Mg2STe (R3m), +3% shear strain between [1-100] and [0001]
functional: HLE17
calculated band-gap energy: 2.4 eV

NaCl-type magnesium selenide
functional: AM05
calculated band-gap energy: 1.8 eV
observed: MgSe (zincblende, F-43m): band gap = 4.0 eV

CuPt-type InAlP$_{2}$
functional: rVV10
calculated band-gap energy: 1.4 eV
observed: Al0.5In0.5P (alloy, F-43m): smallest direct gap = 2.61 eV (film, 6e+17 carriers per cm³, p-type cladding layer in laser structure, photoreflectance)

Pt$_{3}$In$_{2}$Cu (#164), same cell size and shape as Pt$_{3}$Ag$_{2}$Cu
functional: HISS
calculated band-gap energy: 0.0 eV

SnPb$_{4}$SeTe$_{4}$ (#12)
functional: revPBE0
calculated band-gap energy: 1.4 eV

Ni$_{5}$Pt$_{3}$Al$_{2}$ (#6)
functional: DFT (r2SCAN)
calculated band-gap energy: 0.0 eV

Zr$_{3}$Sn$_{2}$S$_{5}$Se$_{5}$ (#156)
functional: HSE06+D3(BJ)
calculated band-gap energy: 0.8 eV

Mg$_{2}$AuGaSe$_{4}$ (#121), at 6 GPa
functional: MN15
calculated band-gap energy: 3.7 eV

V6IrAl (Pm-3)
functional: AM05
calculated band-gap energy: 0.0 eV

Sr$_{2}$CuGa$_{3}$ (#25)
functional: hybrid DFT (HSE06)
calculated band-gap energy: 0.0 eV

AgAlP2Se5S (P1)
functional: HSE06+D3
calculated band-gap energy: 2.3 eV

NaGaAs (#12), at 1.5 GPa
functional: hybrid DFT (HSE06)
calculated band-gap energy: 0.8 eV

GaAl4N5 (I4/m), +1.5% uniaxial strain along [001]
functional: DD-r2SCANH
calculated band-gap energy: 5.3 eV

MoCu$_{2}$ (#227), same cell size and shape as MoNi$_{2}$
functional: hybrid DFT (HSE06)
calculated band-gap energy: 0.0 eV

AuCu$_{2}$AsTe$_{4}$ (#121)
functional: DFT (r2SCAN)
calculated band-gap energy: 0.0 eV

Mg6SSe2Te3 (Pm)
functional: HISS
calculated band-gap energy: 3.2 eV

Ba$_{4}$AsP$_{11}$ (#1)
functional: r2SCAN+D4+SOC
calculated band-gap energy: 1.6 eV

Hf$_{2}$Pt$_{2}$ZnHg (#12), +1.6% (001) biaxial strain, out-of-plane dimension fixed
functional: hybrid DFT (HSE06)
calculated band-gap energy: 0.0 eV

ZrNbZn6 (P4/mmm)
functional: DFT (r2SCAN)
calculated band-gap energy: 0.0 eV

K$_{2}$PdO$_{3}$ (#12)
functional: AM05
calculated band-gap energy: 0.6 eV

Mn2Hg2SeTe3 (P3m1)
functional: DFT (PBEsol)
remark: not the ground state
calculated band-gap energy: 0.0 eV

InGa$_{4}$As$_{5}$ (#44)
functional: LC-ωPBE
calculated band-gap energy: 5.3 eV
observed: Ga0.8In0.2As (alloy, F-43m): band gap = 1.13 eV (film, 300 K, direct, epitaxial single crystal on (100) GaAs, n = 1e17 to 1e18 cm-3, electroreflectance)

HfGe$_{4}$SiN$_{8}$ (#160)
functional: HISS
calculated band-gap energy: 3.4 eV

BeCd2ZnTe4 (R3m)
functional: hybrid DFT (HSE06)
calculated band-gap energy: 1.9 eV